Calculated properties

crystal & symmetry & method & calculated Eg [eV] \\
\hline
Sr7Mo4O19 & C2/m & DFT-HSE06 & 3.44 \\
KAu2Zn2 & I4/mmm & r2SCAN+rVV10 & 0.00 \\
Ba3Sr4O7 & R-3m & DFT-HSE06 & 4.03 \\
CuZn2GaS4 & I-42m & DFT-HSE06 & 2.68 \\